| crystal | symmetry | case | theory | remark | result |
|---|---|---|---|---|---|
| AgAl5 | #12 | (100) surface plane, 14.1 Å thick layer | PBE | doubtful | electronic density of states near the Fermi level (within about 0.2 eV) 0.391 states/eV per atom |
| Ga3Al2As4Sb | Imm2 | (010) surface, 4.1 Å film | r²SCAN | - | electron affinity χ 3.76 eV |
| Fe2CoAl | #123 | - | EAM (force field) | doubtful: it relaxed to a cell whose proportions differ from the given one's by over 8% | atomic volume 12.4 Å3/atom |
| fcc silver | - | (110) surface plane, 4.2 Å thick layer | PBE | doubtful | electronic density of states near the Fermi level (within about 0.2 eV) 0.314 states/eV per atom |